Computed values

compound  case  functional  remark  vertical rise Δz of O at 63.8 fs [Å]
bare amorphous HfO2  recoil ejection of O from the surface, outermost surface O, 2-fold coordinated to Hf, one run after a 10.46 eV kick straight out along the normal, lateral cell area 1.19 nm², 0 K  r²SCAN molecular dynamics  a learned potential made the glass  3.52